PET-OMAD-S (machine-learned potential) predicts that BiCs3SbBr9 (space group P3m1) has a lowest zone-center optical phonon frequency (negative if imaginary) of 10.66 cm^-1. PBE gives ordered ScTa0.5Nb0.5Se3 (space group R3) (at a pressure of 0.5 GPa) a mean density of states in a window of roughly ±0.2 eV centred on E_F of 0.502 states/eV per atom. PBE predicts that CoRuH3 (space group Cmcm) (at the lattice parameters of ZrCoH3) has an average nearest-neighbor distance ⟨d_NN⟩ of 1.778 Å and an average distance from the Ru site to its 9 nearest neighbors of 2.138 Å. bond-order (force field) gives ordered CdSe0.75Te0.25 (space group Cm) (+1.12% shear, axes [010] and [100]) a strain energy of 0.195 meV atom⁻¹ and a shearing stress (τ) of 0.194 GPa. PET-MAD-S 1.6 (machine-learned potential) predicts that SnAg2Au (space group Fm-3m) has a volume per atom of 19.2 Å³ per atom. HSE06@PBE gives Al3In2NP4 (space group Cm) (+1% (010) biaxial strain) a theoretical E_gap of 1.21 eV. HSE06@PBE predicts that tetragonal hafnium(IV) oxide ((001) plane strained biaxially by +4.5%, remaining dimensions unchanged) has a theoretical lowest direct bandgap of 5.891 eV. Measurements on unstrained HfO2 (phase not stated) find a smallest direct gap of 5.9 eV. PET-OMat-S (machine-learned potential) predicts that ordered ZnS0.8Se0.2 (space group R3m) has a volume per atom of 20.9 Å³ per atom.